DFT results

DFT-r2SCAN predicts that Tl3GeF7 in P4/mbm, no. 127 (+1.6% biaxial strain parallel to (001), zero out-of-plane strain) has a nearest-neighbor distance averaged over all atoms of 2.188 Å, a distance from germanium to the closest atom in its first coordination shell of 1.812 Å and a longest center-to-vertex distance in the Ge coordination polyhedron of 1.813 Å.

HSE06@PBE gives MgZnGeO4 in I212121 (+1.2% uniaxial strain along [010]) a calculated direct band gap of 4.253 eV.

DFT-PBE gives Ru2RhNiAl4 in R-3m, no. 166 (uniaxial strain ∥ [0001]: -1%) a mean ε_trans of 0.247 %.

DFT (LDA) gives BaCaZr2O6 in Fm-3m, no. 225 a calculated energy gap of 3.1 eV.

DFT-PBEsol predicts that Li2Mg2CO in R3m, no. 160 (pressure: 4.5 GPa) has a calculated energy gap of 0.0 eV.

DFT-PBE gives Ga2AlP3 in P3m1, no. 156 (uniaxial strain ∥ [1-100]: +2.4%, transverse dimensions constant) a calculated energy gap of 1.4 eV.

PBE+U gives Cr2Co3O8 in Cmce a lattice constant a of 6.008 Å, a cell length b of 11.59 Å and a c-axis length of 8.248 Å.

B3LYP gives Ga3P2As in P3m1, no. 156 a calculated direct band gap of 2.029 eV.

DFT-PBE gives YPb2TaO6 in Amm2 (+4.5% uniaxial strain along [010], other dimensions held) a calculated direct band gap of 3.027 eV.

DFT-PBEsol predicts that InAlP2 in P-4m2, no. 115 (uniaxial strain ∥ [001]: +1.6%) (remark: without LO-TO splitting) has a highest optical phonon frequency at Γ of 409 cm-1.

DFT-PBEsol gives NbVO5 in Cm (at 4 GPa) a calculated direct band gap of 1.918 eV.

vdW-DF-cx predicts that LaGaO3 in Pm-3m has a formation energy from the elements of -2.9 eV per atom.